DFT results

An O atom (bonded to 1 In and 2 Ga; 3.30 Å from the defect) at an O vacancy (charge 0; the missing O was bonded to 2 In and 1 Ga; nearest metals In at 1.9 Å, In at 1.9 Å, Ga at 3.0 Å, In at 3.1 Å and Ga at 3.5 Å) in amorphous InGaZnO4 was studied in LAK on r2SCAN geometries (remark: such values missed their lab check; a learned potential made the glass), where its ¹⁷O quadrupole coupling constant (C_Q) equals 4.25 MHz. Within ωB97M-V//ωB97X-D3(BJ), the gas-phase ligand exchange MoCl5 + BH3 → MoHCl4 + BH2Cl (remark: not checked against measurements) is found to have a H(products) − H(reactants) at 298 K of -53.0 kJ mol⁻¹, a molar Gibbs energy change on reaction at 100 °C and a pressure of 1 bar of -63.2 kJ mol⁻¹, a molar Gibbs energy change on reaction at 200 °C and a pressure of 1 bar of -65.5 kJ mol⁻¹, a molar Gibbs energy change on reaction at 300 °C and a pressure of 1 bar of -67.7 kJ mol⁻¹ and a molar Gibbs energy change on reaction at 400 °C and a pressure of 1 bar of -69.9 kJ mol⁻¹. Within transition-state theory on r2SCAN+rVV10, the reaction O-Hf(OMe)3* + H2O → O-Hf(OH)(OMe)2* + MeOH (co-reactant's ligand exchange; following O-H* + Hf(OMe)4 → O-Hf(OMe)3* + MeOH; the grafted Hf is bonded to one O and one OH of the surface) on OH-terminated α-cristobalite SiO2(101), 4.9 single SiOH/nm² (1.63 nm² slab cell) (remark: this method missed its lab check on barriers; the products lie above the transition state) is found to have a log10 of the surface reaction rate constant in s⁻¹, starting from the adsorbed state, at 100 °C of 9.1, a log10 of the surface reaction rate constant in s⁻¹, starting from the adsorbed state, at 200 °C of 9.8, a log10 of the surface reaction rate constant in s⁻¹, starting from the adsorbed state, at 300 °C of 10.2 and a log10 of the surface reaction rate constant in s⁻¹, starting from the adsorbed state, at 400 °C of 10.5. the reactant complex of the gas-phase oxidative addition Mo(CH2CHCH2)Cp(CO) + H2O → MoH(CH2CHCH2)Cp(OH)(CO) (singlet state) was studied in ωB97X-D3(BJ), where its S − S(separated reactants) at 298 K and 1 bar equals -146.5 J/(mol K) and its Σq_Hirshfeld (atoms of reactant 1) equals -0.19 e. Within DFT (LDA), monoclinic (P21/c) HfO2 with Al on 12.5% of the cation sites and Nb on 12.5% of the cation sites (stress-free, one quasi-random Hf24Al4Nb4O64 cell) (remark: not checked against measurements) is found to have an average high-frequency dielectric constant ε_∞ of 5.11. Cl migration by the interstitial mechanism in TaN [P-62m] (at rest Cl takes a site of N and pushes that atom out, in the fastest direction, nearly isotropic, under 1 bar each of HCl and H2, as if the solution stayed dilute and no compound formed) was studied in RPBE + harmonic transition-state theory on rescaled r2SCAN geometries and vibrations (remark: not checked against measurements; the small cell strains the interstitial, raising its energy; the small cell strains the saddle, raising its energy; one saddle of the network is mostly a move of host atoms, with an assumed prefactor; a lower path may have been missed), where its log10 permeability in atoms/(m·s) at 100 °C equals -137.1, its log10 permeability in atoms/(m·s) at 400 °C equals -68.2 and its log10 permeability in atoms/(m·s) at 800 °C equals -36.2. Within transition-state theory on rev-vdW-DF2//r2SCAN+rVV10, the reaction O-[C6H11]* + HfCl4 → O-HfCl3* + [C6H11]Cl at a full inhibitor layer of 3-hexyne (bound by hexyne + H* → C6H11*; 2.5 per nm²) on amorphous HfO2 with 6.7 OH per nm² (1.19 nm² cell, gas at 10 Pa) (remark: not checked against measurements; from a constrained structure, not a true saddle; one patch of a glass that a learned potential made; with estimated vibrations) is found to have a log10 of the first-order rate constant for reaction of the adsorbed species, in s⁻¹, at 250 °C of -5.5. the gas-phase reaction Si(OMe)3(OtBu) → Si(OMe)3 + OtBu was studied in PBE0-D3(BJ), where its Si-O bond distance to the departing ligand in the reactant complex equals 1.618 Å, its Wiberg-Mayer bond order to the leaving group (total) equals 0.80, its relaxed force constant of the breaking bond equals 501 N/m, its q_Bader(LG), reactant (LG = leaving group) equals -0.81 e and its vertical electronic dissociation energy (unrelaxed fragments) equals 521 kJ mol⁻¹. C6H6 adsorbed on Al-terminated γ-TiAl(110) was studied in detailed balance with unit sticking on optB88-vdW//rev-vdW-DF2 (remark: the same calculation in rev-vdW-DF2 missed its lab check on binding energies), where its log10 k_des (s⁻¹) at 200 °C equals 9.6, its log10 k_des (s⁻¹) at 300 °C equals 10.5 and its log10 k_des (s⁻¹) at 400 °C equals 11.1. an unsupported 6-cation-layer (001) slab cleaved from ferroelectric o-ZrO2 (Pca21) (biaxially strained by -1.5%, bare surfaces, polar axis [001], surface polarity assigned as cut) was studied in r2SCAN+rVV10 (remark: not checked against measurements; the film left that phase as it relaxed, and what it became depends on the search), where its slab excess energy over the equally strained bulk, divided by the combined area of both faces equals 1.747 J m⁻², its excess energy over the strain-free bulk monoclinic polymorph (P21/c) equals 528.2 meV per cation and its vacuum level on the side the polarization points toward minus that on the opposite side equals 0.00 eV. Within optB88-vdW//rev-vdW-DF2, the reaction TiCl4* + H* → TiCl3* + HCl* on Si/Ti-terminated C54-TiSi2(131) (axes a < b < c) (remark: the same calculation in rev-vdW-DF2 missed its lab check; only an estimate, as no saddle converged; a reactant or product has no intact minimum) is found to have an activation barrier from reactants adsorbed at infinite separation of 1.12 eV. C impurity at the Σ9 (221)[1-10] symmetric tilt grain boundary in face-centered cubic Rh (ground-state solute position, one solute per 0.87 nm² of boundary) was studied in DFT-r2SCAN, where its solute-to-nearest-Rh distance for the C solute equals 1.97 Å, its Bader charge of the carbon solute equals -0.51 e and its Voronoi cell volume of the C solute equals 10.3 Å^3. An N atom (in C6H16HfN2; bonded to 2 C and Hf; accepting an H bond from O; one of 2 alike) of the adsorbed product of the step O-H* + O-Hf(NEtMe)3* → (O)2Hf(NEtMe)2* + HNEtMe (earlier: Hf(NEtMe)4 binds at O-H and loses NEtMe as HNEtMe) on hydroxylated α-Al2O3(0001), with 15.3 bridging OH per nm² (coverage 0.73 per nm²) was studied in r2SCAN+rVV10 (remark: the product may have lower forms), where its nitrogen–carbon bond length equals 1.45 Å, its nitrogen–hafnium bond length equals 2.11 Å, its H-to-acceptor distance in the hydrogen bond received from oxygen equals 1.96 Å and its vertical offset Δz from the highest non-H atom of the pre-adsorption surface equals 2.5 Å. gaseous ReOF (name: fluorooxorhenium) was studied in r2SCAN-D4//ωB97X-D3(BJ) (remark: not checked against measurements), where its vertical IE equals 9.08 eV, its adiabatic IP equals 9.03 eV, its vertical electron affinity equals 1.82 eV, its adiabatic electron affinity E_ea equals 2.07 eV and its vertical photodetachment energy of the anion equals 2.24 eV. the aqueous cleavage of the Si-F bond of Si(OH)F2-F by water (helped by HF) (3 further explicit waters, etchant at 1 mol/L, associative path) was studied in LC-ωPBE-D3(BJ)/SMD//B3LYP-D4 (remark: this method missed its lab check), where its Gibbs energy change ΔG for forming the prereaction complex from the separated reactants at 25 °C equals 29.6 kJ mol⁻¹, its ΔG of the first intermediate (adduct) vs. separated reactants at 25 °C equals 12.4 kJ mol⁻¹, its G(INT2, adduct) − G(separated reactants) at 25 °C equals 11.4 kJ mol⁻¹, its Gibbs free energy of the third transition state (Si–F cleavage with 3 H transfers) relative to the separated reactants at 25 °C equals 41.5 kJ mol⁻¹ and its Gibbs free energy change from the separated reactants to the product complex at 25 °C equals 19.4 kJ mol⁻¹. Within DFT-PBEsol, B(i) diffusion in fcc Au (path: the lowest for long-range travel) (remark: this method missed its lab check) is found to have a lowest principal component of the activation elastic dipole tensor, transition state minus the orientation average of the ground state (positive if the crystal expands) of -1.5 eV, a middle eigenvalue of ΔP = P_saddle − ⟨P_ground state⟩, with ⟨ ⟩ the average over orientations (positive for lattice expansion) of 5.7 eV and a maximum eigenvalue of the elastic dipole difference P_saddle − ⟨P_gs⟩, with ⟨ ⟩ the average over orientations (positive = expansive) of 5.7 eV.